Calculated properties

r2SCAN+U gives MoLu2O6 (P321, trigonal) a B_0 of 128 GPa.
r2SCAN+rVV10 predicts that CoBaGeO (P4/nmm, tetragonal) has a B_0 of 100 GPa.
r2SCAN meta-GGA predicts that Sn2BF7 (Pnma, orthorhombic) has a B_0 of 16 GPa.
r2SCAN+rVV10 predicts that Ti6NaB10Sb2 (P-3m1, trigonal) has a B_0 of 154 GPa.
GGA-PBEsol gives VPtB3 (Cmcm) a B_0 of 298 GPa.
r2SCAN+rVV10 gives Al2Ga2ZnMgTe2Se6 (P2, monoclinic) a B_0 of 41 GPa.
r2SCAN meta-GGA predicts that Ni13Pd4PtIn6N4 (Pmm2) has a B_0 of 184 GPa.
r2SCAN meta-GGA predicts that In4Mg19Ba6 (P1, triclinic) has a B_0 of 29 GPa.
r2SCAN meta-GGA gives gallium nitride (P63/mmc, hexagonal) a B_0 of 166 GPa. In experiments on GaN (wurtzite, P63mc), the bulk modulus is 187 GPa (bulk material, high-pressure X-ray diffraction).
r2SCAN meta-GGA gives GaSbO3 (R-3) a B_0 of 33 GPa.
r2SCAN+U gives NiCu8Ca7O16 (Fmm2, orthorhombic) a B_0 of 121 GPa.
r2SCAN meta-GGA gives GeIr2O6 (P-421m, tetragonal) a B_0 of 278 GPa.
r2SCAN+rVV10 gives YGa6Sb3Se6 (P63mc) a B_0 of 45 GPa.
r2SCAN meta-GGA predicts that Ba3GeO5 (I4/mcm, tetragonal) has a B_0 of 78 GPa.
r2SCAN meta-GGA predicts that calcite calcium carbonate (R-3c, rhombohedral) has a B_0 of 83 GPa. Measurements on CaCO3 (R-3c) find a bulk modulus of 74 GPa (calcite).
r2SCAN meta-GGA gives Al3CoO6 (Pc, monoclinic) a B_0 of 260 GPa.